M-type LuTaO4, -2.4% biaxial strain in the (001) plane | DFT-HSE06 | theoretical band-gap energy 5.6 eV